| Compound | Symmetry | Case | Theory | Result | experiment |
|---|---|---|---|---|---|
| w-BN | P6₃mc | - | GW (G0W0 from PBE) | computed band gap 6.72 eV | BN (hexagonal, P63/mmc): band gap = 5.96 eV (indirect) |
| orthorhombic BaH₂ | - | -2.4% uniaxial deformation along [100] | CHGNet 0.3.0+D3(BJ) (machine-learned potential) | energy relative to the unstrained cell 0.727 meV/atom; uniaxial stress, positive in tension -0.486 GPa | - |
| PtAgCuAl | Pmmm | +3.6% uniaxial strain along [001], other dimensions held | PBE | mean distance to the nearest neighbour 2.665 Å; shortest distance from Cu to its first shell of neighbours 2.665 Å; longest distance from Cu to its first shell of neighbours 2.914 Å | - |
| anatase-type ZrO₂ | - | -3% equibiaxial strain in (110), other strain components zero | PBEsol | static dielectric constant 14.0 | ZrO2 (phase not stated): static permittivity = 25 (gate dielectric) |